DFT results

tetragonal scheelite BiVO<sub>4</sub>, -1% biaxial strain parallel to (001) | PBEsol | lowest zone-center optical phonon frequency (negative if imaginary): 74.60 cm-1 | mean electronic dielectric constant ε<sub>∞</sub>: 7.192 | directionally averaged long-wavelength refractive index: 2.682 | double refraction (n<sub>e</sub> − n<sub>o</sub>): -0.229 [experiment: unstrained BiVO4 (phase not stated): refractive index 2.45 (single crystal, at 670 nm, mean refractive index)]